DFT results

With PBEsol on HSE06 geometries, we obtain for the $\mathrm{Ta_{Hf}}$–$\mathrm{Zr_{Hf}}$ complex in polar orthorhombic hafnium(IV) oxide [Pca2$_{1}$] (charge state 0, total spin 1/2, approximate point group C1) (remark: the electron may be partly the host's own) a total spin-up minus spin-down population of the Hf atoms of 0.10 electrons, a total spin-up minus spin-down population of the O atoms of 0.26 electrons, a total spin-up minus spin-down population of the Ta atoms of 0.58 electrons and a total spin-up minus spin-down population of the Zr atoms of 0.05 electrons.